1. wurtzite InN (space group P63mc), Mo on In's site, charge +3: DFT-HSE06 (remark: from a small supercell, whose images affect the defect strongly) on-site force constant of Mo along the softest direction 38.7 eV/Å², middle eigenvalue of the on-site force-constant matrix of Mo 39.6 eV/Å², on-site spring constant k_max of molybdenum in the direction of greatest stiffness 39.6 eV/Å²
2. C (space group Fd3̄m), Mo_C, charge +2, Mo relaxed off the site: DFT-r2SCAN on-site force constant of Mo along the softest direction 34.9 eV/Å², middle eigenvalue of the on-site force-constant matrix of Mo 67.5 eV/Å², on-site spring constant k_max of molybdenum in the direction of greatest stiffness 67.5 eV/Å²